DFT results

Mg3Cu8Sn (R3m, no. 160) by r²SCAN -> bulk modulus 110 GPa
Mn2CoZn (P4mm, no. 99) by r²SCAN -> bulk modulus 109 GPa
Sr4GeN4 (P21/c) by r²SCAN -> bulk modulus 71 GPa
Nb12GaSn3 (Pmmm) by r²SCAN -> bulk modulus 171 GPa